Calculated properties

At the DFT-r2SCAN level, an O atom (bonded to 2 Ga and 1 Zn; 3.03 Å from the defect) at interstitial H (charge -1; as H on metal; nearest metals Ga at 1.6 Å, Zn at 1.8 Å, Zn at 3.0 Å, Ga at 3.4 Å and Ga at 3.4 Å) in amorphous Ga-Zn oxide (Ga:Zn = 2:1) (remark: such values missed their lab check; a learned potential made the glass; usually not the lowest form at this charge) shows a ¹⁷O quadrupolar coupling constant C_Q of 3.31 MHz and an asymmetry ηQ of the quadrupole coupling tensor of 0.26.
At the DFT-r2SCAN level, an In atom (bonded to 4 O; to 5 O without the defect; 2.46 Å from the defect) at an O vacancy (charge 0; the missing O was bonded to 3 In and 1 Zn; nearest metals In at 1.7 Å, Zn at 1.9 Å, In at 2.5 Å, In at 2.6 Å and In at 3.2 Å) in amorphous phase of In-Ga-Zn-O with 2:1:3 cation stoichiometry (remark: not checked against measurements; a learned potential made the glass; includes a lasting rearrangement of the glass; with the core hole its sign may differ) shows an initial-state In 1s core-level shift (CLS) from the mean In binding energy in the defect-free film of 0.71 eV and an initial-state In 1s core-level binding energy shift relative to the same atom in the defect-free structure of 0.47 eV.